Calculated properties

intermediate minimum on the potential energy surface for the gas-phase ligand exchange NbBr5 + BCl3 → NbBr4Cl + BBrCl2, spin multiplicity 1, containing both the breaking and the forming bonds; ωB97X-D3(BJ); length of the Nb–Br bond that is cleaved in the reaction 2.67 Å; MBO of the Nb–Br bond that breaks in the reaction 0.67; length of the B–Cl bond that is cleaved in the reaction 1.92 Å; MBO of the B–Cl bond that breaks in the reaction 0.82; r_Nb–Cl (bond formed during the reaction) 2.59 Å; Mayer bond order of the Nb–Cl bond formed in the reaction 0.59